Calculated properties

Task: estimate the HSE06 on r2SCAN geometries result for an In atom (bonded to 4 O and 1 H; to 5 O without the defect; 1.90 Å from the defect) at interstitial H (charge -1; as H on metal; nearest metals Ga at 1.7 Å, In at 1.9 Å, In at 2.9 Å, In at 3.2 Å and Ga at 3.6 Å) in amorphous In-Ga oxide (In:Ga = 2:1) (remark: such values missed their lab check, which had only other elements; a learned potential made the glass; usually not the lowest form at this charge).
Answer: C_Q(¹¹⁵In) 279 MHz

Task: estimate the HSE06 on r2SCAN geometries result for an extra Ta atom in organosilicate glass (SiCOH) with CH2 as a quarter of its bridges (charge 0, mean over cells) (remark: not checked against measurements; the glass is a bond-switching model; a lower path may be missing).
Answer: overall barrier to travel 10 Å from the most stable position 3.51 eV

Task: estimate the binary-encounter-Bethe (BEB) theory on Hartree-Fock orbitals with an ωB97M-V threshold result for gaseous InClBr2 (name: dibromochloroindium) (remark: this method missed its lab check).
Answer: maximum total ionisation cross section by electron impact 13.9 Å²

Task: estimate the rev-vdW-DF2 result for PtCl2(CO)2 on Si-terminated PtSi(011) (cell axes b < a < c) pre-covered with 5.7 Cl/nm² (1.58 nm² of surface per periodic cell) (remark: a rough estimate, and no saddle; the path's top lies elsewhere).
Answer: energy barrier for the molecule to penetrate the adlayer, relative to the gas phase 0.72 eV

Task: estimate the harmonic transition-state theory on RPBE//rev-vdW-DF2 result for the reaction SiCl4* → SiCl3* + Cl* on Mo(111) (remark: it probably has a faster way to split; no saddle, as the path falls straight to the products; a reactant or product has no intact minimum; further bonds break past the saddle).
Answer: log10 of the reverse rate constant in s⁻¹ at 300 °C, per site at unit coverages -9.6

Q: What does HSE06 on r2SCAN geometries give for an O atom (neighbours Ga at 1.87 Å (which has 5 O), Ga at 1.88 Å (3 O), In at 2.08 Å (5 O); 2.57 Å from the defect) at an O vacancy (charge 0; the missing O was bonded to 1 In and 2 Ga; nearest metals Ga at 1.6 Å, Ga at 1.6 Å, In at 2.9 Å, Ga at 3.1 Å and Zn at 3.1 Å) in In-Ga-Zn oxide (amorphous, 1:2:1 metal atomic ratio) (remark: such values missed their lab check; a learned potential made the glass)?
A: The C_Q(¹⁷O) is 4.37 MHz and the quadrupolar asymmetry is 0.19.

Q: What does GGA-PBEsol give for Ru54Si36O10 with an amorphous structure (formed by rapid cooling of the melt) (remark: its elements have begun to separate, so it may depend on the cell's size; a learned potential made the glass)?
A: The ρ is 8.38 g/cm3.

Q: What does r²SCAN give for a nearest-neighbor In_{Hf}–Nb_{Hf} pair in m-hafnium oxide (spin state with total moment 0 μB for defect charge 0 and 1 μB for defect charge -1) (remark: the host also self-traps holes; such energies were too low in their lab check)?
A: The E_em for hole capture at q = -1 (vertical, if radiative) is 2.54 eV and the vertical optical transition energy for hole ionization at q = 0 is 4.21 eV.

Task: estimate the r²SCAN result for Sc_{Al} in Al7BN8 in Cm (ordered alloy, Wyckoff position 4b, coordinated by 4 N at an average distance of 1.90 Å).
Answer: closest scandium–nitrogen distance, charge state -2 2.09 Å and off-center displacement of Sc (charge state -2) 0.19 Å

Task: estimate the HSE06 on r2SCAN geometries result for a Zn atom (bonded to 3 O and 1 H; to 4 O without the defect; 1.68 Å from the defect) at interstitial H (charge -1; as H on metal; nearest metals Zn at 1.7 Å, Zn at 1.7 Å, Zn at 2.6 Å, In at 2.6 Å and In at 3.3 Å) in amorphous In-Zn mixed oxide with a molar In-to-Zn ratio of 1:5 (remark: such values missed their lab check; a learned potential made the glass; usually not the lowest form at this charge).
Answer: C_Q (e²qQ/h) of ⁶⁷Zn 10.2 MHz

Q: What does r2SCAN+rVV10 give for the etch step OH(g) → OH (on the site's own Si and its neighbour Si), with the surface's Si-Si parted (the first reaction of OH• near the Si-Si back bond of (*Si)(*SiH)2Si(OH)) on Si(110), with one H on each top Si atom (1.25 nm² cell)?
A: The change in activation energy on including zero-point energy, with the barrier taken from the path's initial configuration is -0.03 eV, the ΔZPE of the transition state relative to the separated reactants is 0.12 eV and the ZPE correction to the reaction energy (separated reactants → product) is 0.15 eV.

Q: What does r²SCAN give for a near-interface V_C at SiO2/4H-SiC(1-100) (distance to interface 1: 2.0 Å, within 4H-SiC, site coordination: 4 Si) (remark: one site in one model; the defect moves or rebonds away from this site; the same calculation in HSE06 missed its lab check)?
A: The ε(+1/0) − E_VBM, 4H-SiC is 1.69 eV.

Task: estimate the HSE06-D3(BJ)//r2SCAN+rVV10 result for the reaction Ga(SCH3)* + 2 F* → Ga vacancy + GaF2(SCH3)(g) at a top Ga atom (originally bonded to 5 F) on GaF3(01-12) (5-fold-coordinated site) (simulation cell with a 2.01 nm² cross-section parallel to the surface) (remark: not checked against measurements).
Answer: desorption energy of the volatile etch product 4.21 eV

Q: What does r²SCAN give for a free-standing 0.44 nm thick (10-10) film of Ta2N in P-3m1 (5 atomic layers, both faces Ta-terminated and cut 0.89 Å above the next Ta layer, 300 K, current along [1-210], by projection on atomic spheres)?
A: The relative contribution of atomic layer 1 from the top (tantalum) to the ballistic conductance is 25.3 %, the relative contribution of atomic layer 2 from the top (tantalum) to the ballistic conductance is 23.3 % and the relative contribution of atomic layer 3 from the top (nitrogen) to the ballistic conductance is 2.8 %.

Task: estimate the ωB97X-D3(BJ) result for the post-reactive complex in the gas-phase reaction of WH3Br2 with H2 to give WH4Br and HBr (doublet state).
Answer: interatomic distance R(W-Br) for the bond cleaved during the reaction 2.72 Å, W-Br Mayer bond order (bond broken by the reaction) 0.44, length of the H-H bond cleaved in the reaction 3.76 Å, Mayer index for the H–H bond that undergoes scission 0.00, W-H bond distance (bond that forms during the reaction) 1.71 Å and Mayer bond index of the W-H bond that the reaction creates 0.94

Q: What does RPBE give for diffusion of the interstitial F along the Σ11 (113)[1-10] symmetric tilt grain boundary in fluorite CoSi2 (remark: not checked against measurements; some host atoms leave their sites in the lowest form)?
A: The diffusion barrier along [33-2] is 2.90 eV.

Q: What does B3LYP-D4/C-PCM give for the second transition state in the aqueous oxidation of the Si-H bond of SiH2(GeH3)-H (a cluster model of SiGe) by H2O2 with NH3 (3 further explicit waters, etchant at 1 mol/L, its parts already together, multistep oxidation; at this point: H-O forms, Si-H breaks and O-O breaks)?
A: The length of the Si–H bond to the leaving group is 1.613 Å and the magnitude of the imaginary frequency ν‡ is 632 cm-1.

Q: What does GGA-PBEsol give for Ca/Hf co-substituted AlN in the layered hexagonal phase, kept flat, with cation-site fractions of 8.33% and 8.33%, respectively (pinned to the wurtzite polymorph's (0001) surface mesh, biaxial in-plane strain of +2%, cation disorder from a single Al40Ca4Hf4N48 SQS) (remark: not checked against measurements)?
A: The relative energy (wurtzite film = 0) is 197.4 meV per formula unit.

Task: estimate the LAK ΔSCF on r2SCAN geometries result for an O atom (of a hydroxyl; neighbours Zn at 1.96 Å (which has 5 O), Ga at 2.07 Å (4 O), Zn at 2.09 Å (4 O); H at 0.995 Å; 1.0 Å from the defect) at interstitial H (charge -1; as a hydroxyl; nearest metals Zn at 2.4 Å, In at 2.6 Å, Ga at 2.6 Å, Ga at 2.6 Å and Zn at 2.7 Å) in In-Ga-Zn oxide (amorphous, 1:3:6 metal atomic ratio) (remark: a learned potential made the glass; metals trap two of the electrons, and in HSE06 such forms are almost never as stable as charge +1; without the cell's charged background, about 0.2 eV higher per unit of positive charge).
Answer: O 1s core-level binding energy shift relative to the O average in the defect-free film 0.94 eV

Q: What does r2SCAN+rVV10 give for a free-standing (100) film of 6 cation layers cut from polar orthorhombic (Pca21) ZrO2 (polar axis c, 1×2 cell, bare, doped with 1 Zn for Zr and 1 O vacancy per 51 Å² cell, dopants in the second cation layer) (remark: not checked against measurements)?
A: The site-averaged zinc effective coordination number is 4.4, the mean Zn bond distance is 1.989 Å, the avg. Zn partial charge (Bader) is 1.33 e, the shortest Zn–V_O distance is 2.19 Å and the mean per-bond change in bond vector at large distances from the dopants is 0.09 Å.

Task: estimate the r2SCAN+rVV10 on rev-vdW-DF2 geometries result for an ordered monolayer of the amine C10H6F17N (R-NH2 → RNH2*, R = 1H,1H,2H,2H-perfluorodecyl) on clean Rh(111) (1-molecule cell, 2.68 molecules/nm²) (remark: this kind of calculation missed its lab check; such changes were mostly too negative).
Answer: coating-induced work function change -1.42 eV

Q: What does PBEsol on HSE06 geometries give for a nearest-neighbor B_{Ga}–Fe_{Ga} pair in wurtzite gallium nitride (q = +1, S = 3, approximate C1 symmetry) (remark: a state with opposed spins is lower; not HSE06's ground state)?
A: The net unpaired spin on all boron atoms combined is 0.02 electrons, the net unpaired spin on all iron atoms combined is 3.84 electrons, the net unpaired spin on all gallium atoms combined is 0.16 electrons and the net unpaired spin on all nitrogen atoms combined is 1.98 electrons.

Q: What does r2SCAN+rVV10 on rev-vdW-DF2 geometries give for an ordered monolayer of the amine C10H6F17N (R-NH2 → RNH2*, R = 1H,1H,2H,2H-perfluorodecyl) on clean Pd(111) (1-molecule cell, 3.81 molecules/nm²) (remark: not checked against measurements; r2SCAN+rVV10's magnetism here may be an artefact)?
A: The ΔE_rxn per molecule (vs uncoated surface + gas, negative if favourable) is -2.00 eV and the work function Φ of the uncoated substrate is 5.35 eV.

Task: estimate the LAK on r2SCAN geometries result for an O atom (bonded to 2 In and 2 Zn; 3.07 Å from the defect) at interstitial H (charge +1; as a hydroxyl; nearest metals Ga at 2.2 Å, Zn at 2.4 Å, Zn at 2.6 Å, Ga at 2.9 Å and In at 2.9 Å) in In-Ga-Zn oxide (amorphous, 2:1:3 metal atomic ratio) (remark: such values missed their lab check; a learned potential made the glass; the sign means little, as η is near 1).
Answer: C_Q(¹⁷O) -2.24 MHz